trigonal SiO₂(101̄1) with an AlAsO₄(011̄2) overlayer, fit 2 was studied in r2SCAN+rVV10, where its shortest nearest-neighbour distance across the interface equals 1.57 Å.

Co(0001) on Y2Si2O7(110) (thortveitite structure) was studied in r2SCAN+rVV10, where its interlayer distance at the interface equals 2.17 Å.

Cmc21 SrBi2Ta2O9(100) on I-42m Ag2ZnSnS4(001) was studied in r2SCAN+rVV10 with HSE06 band edges, where its Ev(SrBi₂Ta₂O₉) - Ev(Ag₂ZnSnS₄) equals -2.63 eV and its Ec(SrBi₂Ta₂O₉) - Ec(Ag₂ZnSnS₄) equals -0.221 eV.

Al(100)/CoAl₂O₄(100), fit 2 was studied in r2SCAN+rVV10 with HSE06 band edges (remark: this method failed a lab check: a barrier's change between two metals on one substrate), where its n-type Schottky barrier equals 2.35 eV and its p-type Schottky barrier equals 2.74 eV.